crystal	system	functional	remark	result
gas-phase dissociation SiCpH⁺ → SiH⁺ + Cp	-	ωB97M-V//ωB97X-D3(BJ)	not checked against measurements	fragmentation energy at 0 K 3.44 eV
non-crystalline In–Ga–Zn oxide with [In]:[Ga]:[Zn] = 1:1:4	O atom (bonded to 2 Ga and 1 Zn at 1.84 to 1.96 Å), quenched, defect-free, sample ID 1	LAK on r²SCAN geometries	such values missed their lab check; a learned potential made the glass	¹⁷O C_Q 5.08 MHz
clean Ge(001)-2x1	reaction SiH3Cl(g) → SiH2Cl* + H* (dissociative adsorption) at the two atoms of one dimer (bare Ge and bare Ge), 2.56 nm² simulation cell	r²SCAN+rVV10	-	TS distance between the Si and Ge atoms that become bonded 2.59 angstrom; TS distance between the H and Ge atoms that become bonded 1.68 angstrom; TS bond length of the Si–H bond that is cleaved 1.78 angstrom; lower bound on the imaginary frequency of the transition state 146 cm⁻¹
gaseous OsH2	name: osmium dihydride	ωB97X-D3(BJ)	-	Hirshfeld partial charge on osmium 0.15 e; Hirshfeld charge on each H atom -0.07 e; Hirshfeld ρs(Os) 2.01; Hirshfeld atomic spin population of each H -0.01